According to HISS, a Ga dangling bond (backed by two As and one O) with added NH2 near the interface of Al2O3 on cation-terminated In0.5Ga0.5As(001) (0.4 Å into the In0.5Ga0.5As from interface 1, the upper cation-terminated (001) face of In0.5Ga0.5As against Al2O3) (remark: one site in one model; the site was built around H, so may be tight; a lower structure may be missing; not checked against measurements) has a ΔE_rxn for passivation against N2 and H2 molecules at a mid-gap E_F of In0.5Ga0.5As (negative exothermic) of -1.40 eV and a passivation energy using NH3, liberating 1/2 H2, negative when exothermic, with E_F at gap centre of In0.5Ga0.5As of -0.17 eV.

According to HISS, an O vacancy with added NH near the interface of amorphous HfO2 on amorphous In2O3 (1.3 Å into the amorphous In2O3 from interface 1) (remark: one site in one model; a nearby site is lower; a lower state of another sort isn't counted; a lower structure may be missing; the passivant doesn't stay bonded at the defect; the defect moves or rebonds away from this site; includes a wider rearrangement of the stack; an unsure charge correction; its depth differs with its charge; not checked against measurements) has an energy of the passivating reaction with atom exchange against N2 and H2 molecules (negative when exothermic), Fermi level mid-gap in amorphous In2O3 of -2.53 eV and a passivation energy, NH3 in and H2 out, exothermic < 0, Fermi level at amorphous In2O3 mid-gap of -1.31 eV.

At the HISS level, NH2-containing Ge_3≡Ge dangling-bond site near the GeO2/Ge(001) interface (1.4 Å into the Ge from interface 2) (remark: one site in one model; the site was built around H, so may be tight; a lower structure may be missing; the passivant also bonds to other atoms; its depth differs with its charge; not checked against measurements) shows a passivation ΔE referenced to molecular N2 and H2, midgap Fermi level of Ge, negative if exothermic of -1.43 eV and an E(products) − E(reactants) for passivation by NH3 yielding 1/2 H2, with ε_F at germanium midgap of -0.20 eV.

At the HSE level, a Ge dangling bond (backed by two Si and one Ge) with added NH2 near the interface of SiO2 on relaxed Si0.25Ge0.75(001) (1.4 Å into the Si0.25Ge0.75 from interface 1) (remark: one site in one model; the site was built around H, so may be tight; a lower structure may be missing; the passivant also bonds to other atoms; its depth differs with its charge; not checked against measurements) shows a ΔE_rxn for passivation against N2 and H2 molecules at a mid-gap E_F of Si0.25Ge0.75 (negative exothermic) of -1.22 eV and a passivation energy using NH3, liberating 1/2 H2, negative when exothermic, with E_F at gap centre of Si0.25Ge0.75 of -0.10 eV.